Q: What does PBEsol give for orthorhombic B₄N₃As (No. 25) (+1% biaxial strain in the (100) plane)?
A: The mean atomic volume is 8 Å³ per atom.

Q: What does MACE-MPA-0 (machine-learned potential) give for RuCo (P3m1) (+0.8% uniaxial strain along [0001])?
A: The total energy per atom referenced to zero strain is 0.946 meV atom⁻¹ and the uniaxial tensile stress (negative in compression) is 3.010 GPa.